Computed values

When the (010) surface of YIrGe in Pnma (8.5 Å film) is calculated with HISS, the density of states within about 0.2 eV of the Fermi energy is 0.374 states/eV per atom.
We ran r2SCAN+rVV10 on the (0 1 0) face of CoNi2Te2 in Ibam, no. 72 (10.4 Å thick layer) and found that its density of states within about 0.2 eV of the Fermi energy is 0.679 states/eV per atom.
When a sheet of Bi2Te3-type diindium tritelluride in R-3m, no. 166 (1L) is calculated with r2SCAN+D3(BJ), the density of states within about 0.2 eV of the Fermi energy is 0.326 states/eV per atom.
We ran DFT-PBEsol on the (1 1 0) face of Zr2Ti2CrN5 in I4/mmm, no. 139 (6.6 Å thick layer) and found that its density of states within about 0.2 eV of the Fermi energy is 0.328 states/eV per atom, its spin polarization near the Fermi level is -5.55 % and its maximum atom-resolved spin moment is 2.644 Bohr magnetons.
We ran DFT (r2SCAN) on the (1 0 1) face of Ti2TaCo3 in P4/mmm, no. 123 (8.2 Å thick layer) and found that its density of states within about 0.2 eV of the Fermi energy is 0.801 states/eV per atom.
When the (0 1 0) face of W2GeSi3 in P21/m, no. 11 (9.1 Å thick layer) is calculated with DFT-PBEsol (remark: doubtful), the density of states within about 0.2 eV of the Fermi energy is 0.554 states/eV per atom.
We ran HSE06+D3(BJ) on a sheet of V2MoSe6 in C2/m, no. 12 (thickness of 2 layers) (remark: doubtful) and found that its density of states within about 0.2 eV of the Fermi energy is 0.168 states/eV per atom.
When the (0 1 0) face of Ca3Al2Si2 in Immm, no. 71 (6.7 Å thick layer) is calculated with DFT-PBEsol, the density of states within about 0.2 eV of the Fermi energy is 0.557 states/eV per atom.
When the (10-11) face of W7Co6 in R-3m, no. 166 (8.1 Å thick layer) is calculated with DFT (r2SCAN), the density of states within about 0.2 eV of the Fermi energy is 1.013 states/eV per atom.
When a (11-20) film of ZrAuGa (about 9 Å thick, with Cu for the outermost Au) is calculated with hybrid DFT (HSE06), the density of states within about 0.2 eV of the Fermi energy is 0.550 states/eV per atom.
When Y2Cu2Ga in C2/c, no. 15 is calculated with DFT (LDA), the density of states within about 0.2 eV of the Fermi energy is 0.765 states/eV per atom.
We ran DFT-PBEsol on the (100) surface of Ta9Nb2 in C2/m (7.7 Å film) and found that its density of states within about 0.2 eV of the Fermi energy is 1.201 states/eV per atom.
When Nb2VAu in P4/mmm, no. 123 is calculated with HISS, the density of states within about 0.2 eV of the Fermi energy is 0.675 states/eV per atom and the average vF is 4.699 10⁵ m/s.
We ran DFT (r2SCAN) on a (110) film of Y2CuGa (approximately 7 Å thick) and found that its density of states within about 0.2 eV of the Fermi energy is 0.622 states/eV per atom.
We ran hybrid DFT (HSE06) on a (0001) film of IrZn2Ge (around 8 Å in thickness, indices relative to the ordered structure's axes, outermost Zn exchanged for Cu) and found that its density of states within about 0.2 eV of the Fermi energy is 0.397 states/eV per atom.
When W2Mo in Cmcm, no. 63 is calculated with LDA (VWN), the density of states within about 0.2 eV of the Fermi energy is 0.524 states/eV per atom.